Simulation summary

Q: What does HSE06 give for a (100) slab of TaAu5 (space group C2/m) (17.9 Å thick layer)?
A: The E_vac − EF is 4.35 eV.

Q: What does PBEsol give for a (100) slab of URh2Ge2 (space group P4/nmm) (4.1 Å thick layer) (remark: not the ground state)?
A: The E_vac − EF is 3.74 eV.

Task: estimate the PBEsol result for a (100) slab of CoCrAs2 (space group Pmn21) (10.4 Å thick layer).
Answer: E_vac − EF 4.65 eV

Task: estimate the HSE12 result for a (10-10) slab of YAuSi (space group P-62m) (18.0 Å thick layer).
Answer: E_vac − EF 2.84 eV